formula, system, functional, remark, infrared intensity per cell for polarization perpendicular to the surface [km/mol]
α-cristobalite SiO2(101) surface with 4.9 single silanol groups per nm², "band of the symmetric Si-C stretch of CH3 bonded to Si (mixed with the symmetric Si-O stretch of O bonded to two Si; one mode per cell) at the reacting site before the step O-SiMe3* + [AlMe2(OiPr)]2 → O-Al2Me3(OiPr)2* + SiMe4 (earlier: SiMe3(NMe2) binds at O-H and loses NMe2 as HNMe2), 1.6 nm² surface cell", r2SCAN+rVV10, "not checked against measurements; less sure, as it couples to atoms that were held", 5.7